Calculated properties

delta-Sb2Te, scandium incorporated on the antimony sublattice (site 1 of 3), 1 in 24 / HSE06+D3(BJ) (remark: doubtful) / average DOS within approximately ±0.4 eV of the Fermi level: 0.181 states/eV per atom
Nb5Te4 (I4/m), lead incorporated on the niobium sublattice (12-fold site), 1 in 15 / r2SCAN-L / average DOS within approximately ±0.4 eV of the Fermi level: 0.586 states/eV per atom
FeAl6 (Cmcm), germanium incorporated on the aluminum sublattice (site 2 of 3), 1 in 24 / optB88-vdW / average DOS within approximately ±0.4 eV of the Fermi level: 0.355 states/eV per atom
Ti3TaRu4 (P4/mmm), neutral tantalum antisite on the titanium site (8-fold site), 32-atom cell / PBEsol / average DOS within approximately ±0.4 eV of the Fermi level: 0.720 states/eV per atom
Nb2W5C2N5 (P-6m2) / r2SCAN / average DOS within approximately ±0.4 eV of the Fermi level: 0.335 states/eV per atom
TiMoSeTe3 (P-1) / rVV10 / average DOS within approximately ±0.4 eV of the Fermi level: 0.708 states/eV per atom
Pt3Ge2 (Cmcm), arsenic incorporated on the germanium sublattice (7-fold site), 1 in 12 / r2SCAN+SOC / average DOS within approximately ±0.4 eV of the Fermi level: 0.385 states/eV per atom
IrIn5 (I4/mcm) / r2SCAN / average DOS within approximately ±0.4 eV of the Fermi level: 0.356 states/eV per atom
Zr2Ti3Ni2 (C2/m), cobalt incorporated on the nickel sublattice, 1 in 8 / HSE06 / average DOS within approximately ±0.4 eV of the Fermi level: 0.642 states/eV per atom
Ti5NbC2N4 (P3m1), neutral Ti vacancy (site 4 of 5), 48-atom cell / PBEsol / average DOS within approximately ±0.4 eV of the Fermi level: 0.301 states/eV per atom
CuRh2O4 (Fd-3m) / r2SCAN (remark: doubtful: the cell's symmetry or starting geometry may have kept it from a lower structure) / average DOS within approximately ±0.4 eV of the Fermi level: 0.685 states/eV per atom / near-EF spin polarization: -45.90 %
Nb2RhAl3 (P6_3/mmc), neutral niobium vacancy defect, 36-atom cell / HSE06 / average DOS within approximately ±0.4 eV of the Fermi level: 0.453 states/eV per atom